Calculations on tetragonal LaTeF (P4/nmm, tetragonal) with DFT (r2SCAN) (remark: without LO-TO splitting) yield a highest zone-center phonon frequency of 268 cm-1. Calculations on Ru2PtAl3 (Cmmm) (at 3 GPa) with hybrid DFT (HSE06) (remark: without LO-TO splitting) yield a highest zone-center phonon frequency of 363 cm-1. Calculations on Mg5Sc3 (I4/mmm) with DFT (PBEsol) (remark: without LO-TO splitting) yield a highest zone-center phonon frequency of 264 cm-1. With DFT (r2SCAN), we obtain for tetragonal MgZnGeS4 (I-4, tetragonal) (remark: without LO-TO splitting) a highest zone-center phonon frequency of 388 cm-1. With hybrid DFT (HSE06), we obtain for orthorhombic Pd3Cu2Ge (Cmmm, orthorhombic) (remark: without LO-TO splitting) a highest zone-center phonon frequency of 211 cm-1. With PET-OMAD-S (machine-learned potential), we obtain for rhombohedral ordered In0.8Ga0.2As0.6Sb0.4 (R3m, rhombohedral) (remark: without LO-TO splitting) a highest zone-center phonon frequency of 216 cm-1. With DFT-LDA, we obtain for Pt3Al (Pm-3m) (remark: without LO-TO splitting) a highest zone-center phonon frequency of 236 cm-1. Calculations on NbIr (P4/mmm) with N12 (remark: without LO-TO splitting) yield a highest zone-center phonon frequency of 201 cm-1. With DFT (PBEsol), we obtain for MgIn2SeS2Te (P1) (remark: without LO-TO splitting) a highest zone-center phonon frequency of 322 cm-1. Calculations on TaZrC (P3m1) with DFT (PBEsol) (remark: without LO-TO splitting) yield a highest zone-center phonon frequency of 609 cm-1. With DFT (PBEsol), we obtain for Nb2ZnC (P63/mmc) (-1% biaxial strain in the (10-10) plane) (remark: without LO-TO splitting) a highest zone-center phonon frequency of 684 cm-1. Calculations on tetragonal NbPd4 (I4/m, tetragonal) with hybrid DFT (HSE06) (remark: without LO-TO splitting) yield a highest zone-center phonon frequency of 203 cm-1. Calculations on Y2ScInN4 (Cmmm) (+2.4% biaxial strain in the (001) plane) with DFT (r2SCAN) (remark: without LO-TO splitting) yield a highest zone-center phonon frequency of 605 cm-1. Calculations on tetragonal Al3P2As (P-4m2, tetragonal) with PET-OMat-S+D3(BJ) (machine-learned potential) (remark: without LO-TO splitting) yield a highest zone-center phonon frequency of 476 cm-1. Calculations on monoclinic C2Cl4S2 (P21/c, monoclinic) with r2SCAN+D3(BJ) (remark: without LO-TO splitting) yield a highest zone-center phonon frequency of 835 cm-1. With PET-MAD-S 1.6 (machine-learned potential), we obtain for rhombohedral Pb4ZnS5 (R-3m, rhombohedral) (remark: without LO-TO splitting) a highest zone-center phonon frequency of 268 cm-1. With CHGNet 0.3.0 (machine-learned potential), we obtain for tetragonal SrLu2S2H4 (I4/mmm, tetragonal) (+0.5% uniaxial strain along [100]) (remark: without LO-TO splitting) a highest zone-center phonon frequency of 1162 cm-1. With hybrid DFT (HSE06), we obtain for monoclinic GeNbSi2C3Sn (Cm, monoclinic) (remark: without LO-TO splitting) a highest zone-center phonon frequency of 773 cm-1. Calculations on tetragonal Zr2CO (P4mm, tetragonal) with SevenNet-l3i5 (machine-learned potential) (remark: without LO-TO splitting) yield a highest zone-center phonon frequency of 640 cm-1. With PET-OMat-S (machine-learned potential), we obtain for BaFeRhP2 (I-4m2) (remark: without LO-TO splitting) a highest zone-center phonon frequency of 383 cm-1. Calculations on NiAs-type PtSn (+1.6% biaxial strain in the (11-20) plane) with DFT (PBEsol) (remark: without LO-TO splitting) yield a highest zone-center phonon frequency of 176 cm-1. Calculations on tetragonal RuIn3 (P42/mnm, tetragonal) (+2.4% uniaxial strain along [110], other dimensions held) with DFT (r2SCAN) (remark: without LO-TO splitting) yield a highest zone-center phonon frequency of 240 cm-1. With DFT (r2SCAN), we obtain for tetragonal ReAlGe (P4/nmm, tetragonal) (remark: without LO-TO splitting) a highest zone-center phonon frequency of 423 cm-1. With PET-MAD-S 1.6 (machine-learned potential), we obtain for tetragonal TiPd2 (I4/mmm, tetragonal) (-1% uniaxial strain along [001]) (remark: without LO-TO splitting) a highest zone-center phonon frequency of 217 cm-1.